Calculated properties

crystal	symmetry	case	theory	remark	result
Zr₅SiSb₃	P6₃/mcm	Sn substituting for Sb (Sn_Sb), 16.7% Sn-doped	DFT (LDA)	-	a-axis lattice constant 8.512 Å; lattice parameter c 5.750 Å; mean dopant–neighbour distance over the 13 closest atoms 3.156 Å; per-atom volume change ΔV/V_0 0.135 %
Ir2P	Fm-3m	As substituting for P, 1 in 8	DFT-r2SCAN	-	substitution energy E_sub 1.3 eV
Te₈S	C2	(100) surface, film thickness 14.7 Å	HSE06@PBE	-	ionization potential (IP) 4.9 eV
Cu₄S₃O	-	atomically thin sheet	MACE-MPA-0 (machine-learned potential)	doubtful: the cell and its end members may not have kept one structure	ΔE_mix vs. isostructural 2D CuO and 2D CuS 37.60 meV/atom
CoNiGeSi	Pmn2₁	-	PET-OMat-S (machine-learned potential)	-	VRH shear modulus G 66.49 GPa; E_Hill 175.4 GPa; ν_VRH 0.319; longitudinal sound velocity v_l (polycrystalline) 5.914 km/s; S-wave velocity of the polycrystalline material 3.050 km/s; elastic-constant Debye temperature T_D 436.0 K
Sn3Si5	P3m1	P substituting for Si (site 5 of 5), 5% P	revPBE	doubtful	N(E) within ~0.4 eV of E_F 0.205 states/eV per atom
delta-tungsten mononitride	-	(11-20) surface, film thickness 10.0 Å	DFT-r2SCAN	-	computed band-gap energy 0.0 eV
Lu₂GaAlO₆	C2/m	-	DFT-PBE	-	formation energy per atom -2.9 eV/atom
Al₅InGa₂N₆As₂	Imm2	-	r²SCAN+rVV10	doubtful: it includes the strain energy of another functional's geometry	formation energy per atom -0.8 eV/atom
Cu₂SeSO₈	Amm2	-	HSE06+D3(BJ)	-	largest single-site spin moment (m_max) 0.814 Bohr magnetons
Sn₂S₃Se	Pm	atomically thin sheet, 1L	DFT (LDA)	doubtful: it includes the strain energy of another functional's geometry	formation energy per atom -0.4 eV/atom
GeSiN₂O	Cm	(010) surface, film thickness 9.0 Å	DFT-PBEsol	-	E_vac − E_CBM 4.9 eV